Simulation summary

At the r²SCAN level, Cu5Ir [P4/mmm, tetragonal] shows a formation energy of 0.1 eV atom⁻¹.
At the PBEsol level, AgLaO3 [Ama2, orthorhombic] shows a lowest zone-center optical phonon frequency (negative if imaginary) of 99.92 1/cm.